Calculated properties

- Al2Ga2N2PAs (space group Cm), superlattice period 2 + 2: r2SCAN meta-GGA reflectance R at λ = 589 nm 23.37 %, optical constant n at 589 nm 2.853, imaginary part of the refractive index at 589 nm 0.215, optical constant n at 193 nm 2.421, imaginary part of the refractive index at 193 nm 2.374